Calculated properties

## Mg2Co3Pt3C2 (P-4m2, No. 115)
DFT-PBEsol results
net moment: 0.30 μB per atom

## HfZr3N4 (P-6m2, No. 187), -1.5% biaxial strain parallel to (0001)
DFT-PBEsol results
lattice constant a: 3.107 Å
lattice constant c: 10.94 Å
density: 9.231 g/cm³
mean distance to the nearest neighbour: 2.249 Å
shortest distance from Hf to its first shell of neighbours: 2.237 Å
longest distance from Hf to its first shell of neighbours: 2.237 Å

## Hf2ZrTiN4 (Cm), +1.6% biaxial strain in the (001) plane, other dimensions held
DFT-PBE results
mean distance to the nearest neighbour: 2.234 Å
shortest distance from Zr to its first shell of neighbours: 2.246 Å
longest distance from Zr to its first shell of neighbours: 2.334 Å

## BAlN2 (P-4m2, No. 115)
RPBE results
volume: 8.3 Å³ per atom